Computed values

1. Mg<sub>3</sub>Pd (Pnma): r2SCAN colour parameter L* 93, color coordinate a* -1, CIELAB b* 3, C* 3
2. Sc3Ru3Ge2P (P-62m): r2SCAN colour parameter L* 74, color coordinate a* 0.00, CIELAB b* 1, C* 1
3. Mg<sub>5</sub>Au<sub>4</sub>Ge (P4/mmm): r2SCAN colour parameter L* 95, color coordinate a* -1, CIELAB b* 3, C* 3
4. CaYIr (F-43m): r2SCAN colour parameter L* 73, color coordinate a* 17, CIELAB b* 11, C* 20